DFT results

Formula	System	Functional	Remark	log10 uptake-rate ratio, Cu(111) over HfO2, at 150 °C (lower bound)	Upper bound on log10 of the uptake-rate ratio, Cu(111) to HfO2, at 150 °C
bare Cu(111) as against amorphous HfO2 with 6.7 × 10¹⁴ OH/cm²	initial uptake of (cyclopentadienyl)tris(dimethylamido)hafnium after the inhibitor methanethiol (100 Pa; a full layer wherever it stays), precursor pressure of 10 Pa	transition-state theory on optB88-vdW//r2SCAN+rVV10 (no better than guessing on published processes)	r2SCAN+rVV10 missed its lab check on sticking probabilities; first steps on ideal surfaces, not a film's selectivity; one patch of a glass that a learned potential made; the limits are for a further step that takes 1 s or no time; this approach missed its lab check on selectivity; uptake on HfO2 may be too low	-16.0	-3.9